TiCoSi4 in #166, nickel atom occupying a silicon lattice site (6-fold site), 1 out of 16; DFT (LDA) (remark: doubtful: it includes the strain energy of another functional's geometry); substitution energy 0.83 eV
ilmenite-type ZnTiO3 in R-3, Ag substituting for Ti, 1 in 8; DFT-HSE06 (remark: doubtful: the run may have ended in a false, metastable or unconverged electronic or spin state); substitution energy 12.76 eV